We ran r²SCAN + SOC on GaSe (P-6m2) and found that its S (undoped, τ ∝ 1/DOS, 600 K) is -233 μV/K.

When La2Ti2O5S2 (I4/mmm) is calculated with HSE06 + SOC, the S (undoped, τ ∝ 1/DOS, 900 K) is 28 μV/K.

We ran HSE06 + SOC on CaMgTe<sub>2</sub> (R-3m, No. 166) and found that its S (undoped, τ ∝ 1/DOS, 900 K) is -292 μV/K.

When TeS (P1, No. 1) is calculated with r²SCAN + SOC (remark: The undoped crystal's own electrons and holes change the coefficient by 10 μV/K or more up to 10¹⁸ per cm³ at 900 K, and the second set's often at heavier doping and lower temperature too. Those values hang on the gap, and on giving electrons and holes the same relaxation time. r2SCAN usually makes a gap too narrow. HSE06 gives these bands a gap of 1.33 eV), the S (undoped, τ ∝ 1/DOS, 600 K) is -53 μV/K and the S (undoped, τ ∝ 1/DOS, 900 K) is -54 μV/K.

When laitakarite (Bi<sub>4</sub>Se<sub>3</sub>) is calculated with r²SCAN + SOC (remark: The undoped crystal's own electrons and holes change the coefficient by 10 μV/K or more up to 10²⁰ per cm³ at 300 K, up to 10²⁰ at 600 K and up to 10²¹ at 900 K, and the second set's often at heavier doping and lower temperature too. Those values, of which some even have their sign reversed, hang on the overlap, and on giving electrons and holes the same relaxation time. r2SCAN can close a real gap. HSE06 gives these bands no gap), the S (undoped, τ ∝ 1/DOS, 900 K) is 3 μV/K.

When MgZn<sub>4</sub>Te<sub>5</sub> (P3m1, No. 156) is calculated with HSE06 + SOC, the S (undoped, τ ∝ 1/DOS, 900 K) is -1068 μV/K.

We ran r²SCAN + SOC on Cd<sub>5</sub>OS<sub>4</sub> (I-4m2, No. 119) (remark: The undoped crystal's own electrons and holes change the coefficient by 10 μV/K or more up to 10¹⁸ per cm³ at 900 K, and the second set's often at heavier doping and lower temperature too. Those values hang on the gap, and on giving electrons and holes the same relaxation time. r2SCAN usually makes a gap too narrow. HSE06 gives these bands a gap of 1.73 eV) and found that its S (undoped, τ ∝ 1/DOS, 600 K) is -919 μV/K.

When Li2La2Si3 (Cmcm) is calculated with r²SCAN + SOC (remark: The undoped crystal's own electrons and holes change the coefficient by 10 μV/K or more up to 10²⁰ per cm³ at 300 K, up to 10²¹ at 600 K and up to 10²¹ at 900 K, and the second set's often at heavier doping and lower temperature too. Those values, of which some even have their sign reversed, hang on the overlap, and on giving electrons and holes the same relaxation time. r2SCAN can close a real gap), the S (undoped, τ ∝ 1/DOS, 300 K) is 12 μV/K and the S (undoped, τ ∝ 1/DOS, 600 K) is 16 μV/K.

We ran HSE06 + SOC on Ba<sub>6</sub>Te<sub>5</sub>Se (C2/m, No. 12) and found that its S (undoped, τ ∝ 1/DOS, 900 K) is -458 μV/K.

We ran r²SCAN + SOC on Sb<sub>2</sub>S<sub>3</sub> (C2/m, No. 12) (remark: The undoped crystal's own electrons and holes change the coefficient by 10 μV/K or more up to 10¹⁸ per cm³ at 900 K, and the second set's often at heavier doping and lower temperature too. Those values hang on the gap, and on giving electrons and holes the same relaxation time. r2SCAN usually makes a gap too narrow. HSE06 gives these bands a gap of 1.69 eV) and found that its S (undoped, τ ∝ 1/DOS, 600 K) is -1027 μV/K.

When WSeS (P-3m1, No. 164) is calculated with HSE06 + SOC, the S (undoped, τ ∝ 1/DOS, 600 K) is 593 μV/K.

When BaPdTe (I4<sub>1</sub>md, No. 109) is calculated with r²SCAN + SOC (remark: The undoped crystal's own electrons and holes change the coefficient by 10 μV/K or more up to 10¹⁸ per cm³ at 600 K and up to 10¹⁹ at 900 K, and the second set's often at heavier doping and lower temperature too. Those values hang on the gap, and on giving electrons and holes the same relaxation time. r2SCAN usually makes a gap too narrow. HSE06 gives these bands a gap of 1.08 eV), the S (undoped, τ ∝ 1/DOS, 300 K) is -955 μV/K.